Simulation summary

RPBE gives NbSi2 (niobium disilicide) (P6222, no. 180) (C40 crystal, stretched in the [10-10] direction, cell otherwise free to relax) (remark: not checked against measurements) an engineering tensile strain at the peak stress of 15 %.

HSE06 ΔSCF on r2SCAN+rVV10 geometries gives a surface Si atom (bonded to 3 C, and to O of the adsorbate; 0.1 Å below the adsorbate-free surface's top heavy atom) beside intact adsorbed EtOH on bare 4H-SiC(11-20) (coverage 0.93 per nm²) (remark: at best metastable, as a reacted form is lower) a core-level Si 2p3/2 binding energy (from the vacuum level of the adsorbate-free surface, calibrated to one measured line) of 105.77 eV and a core-level Si 2p3/2 binding-energy shift (relative to the substrate's own line) of 0.21 eV.

r2SCAN meta-GGA predicts that the Co_Cu-O_i pair in Cu (copper) (Fm-3m, no. 225) (108-site cell, d_pair = 4.04 Å, 1 host neighbor in common, CN(O–Cu) = 6) (remark: a lower filling of the d orbitals may be missing) has a magnetic moment of Co of 1.87 μB and a magnetic moment of O of 0.00 μB.

r2SCAN meta-GGA predicts that Zr_Ga–V_Ga in monoclinic gallium sesquioxide (on the 4-fold O-coordinated Ga site (mean Ga–O 1.84 Å) and the 6-fold O-coordinated Ga site (mean Ga–O 2.00 Å), magnetic moment 1 μB in the -1 charge state and 0 μB in the -2 state, metastable configuration for charges -1 and -2) (remark: one charge is never the lowest (negative U); such energies were too low in their lab check) has a vertical emission energy if radiative (electron capture at charge -1) of 0.63 eV and a vertical photoionization energy (electron release from charge -2) of 2.60 eV.